Computed values

According to HSE06 on r²SCAN geometries, zinc oxide (ZnO) [P6<sub>3</sub>mc] (wurtzite phase, (10-10) biaxial tension, equal in-plane strains, zero stress normal to the plane) (remark: not checked against measurements; in r2SCAN an instability sets in before the peak) has an ideal biaxial strength (estimated at r2SCAN's peak strain) of 22.5 GPa.
According to GGA-PBEsol, ruthenium (Ru) [Fm-3m] ((100) biaxial tension, equal in-plane strains, zero out-of-plane normal stress) (remark: not checked against measurements; in r2SCAN an instability sets in before the peak) has an ideal biaxial strength (first peak of the true stress) of 36.1 GPa and an engineering biaxial strain at the peak stress of 11.3 %.
At the r²SCAN level, cobalt (Co) [P6<sub>3</sub>/mmc] ((0001) biaxial tension, equal in-plane strains, zero out-of-plane normal stress) (remark: not checked against measurements; this functional wrongly puts hcp cobalt above fcc, which may make its peak early) shows an ideal biaxial strength (first peak of the true stress) of 21.9 GPa and an engineering biaxial strain at the peak stress of 11.1 %.
At the HSE06 on r²SCAN geometries level, gallium antimonide (GaSb) [F-43m] ((111) biaxial tension, equal in-plane strains, zero out-of-plane normal stress) (remark: not checked against measurements) shows an ideal biaxial strength (estimated at r2SCAN's peak strain) of 9.58 GPa.